DFT results

[DFT-HSE06] Cu₅O₄ (P1̄): calculated lowest direct bandgap = 2.23 eV, crystallographic density D_x = 6.36 g/cm³, energy above the lowest-energy combination of other phases = 70 meV atom⁻¹
[r2SCAN+rVV10] RuP₃ (C2/c): average volume per atom = 15 Å³ per atom
[DFT-PBEsol] Ti3Mo18Re6Se32 (R3): crystallographic density D_x = 7.70 g/cm³, energy above the lowest-energy combination of other phases = 87 meV atom⁻¹, density of states at the Fermi level = 0.24 per eV per atom
[r2SCAN+rVV10] Pt₃MoP₅ (Pca2₁): crystallographic density D_x = 9.96 g/cm³, energy above the lowest-energy combination of other phases = 98 meV atom⁻¹, energy of cohesion = 5.31 eV atom⁻¹, density of states at the Fermi level = 0.19 per eV per atom